WSSe (R3m, rhombohedral), at 6 GPa by r2SCAN+D3(BJ) => cell volume per atom 18 A^3/atom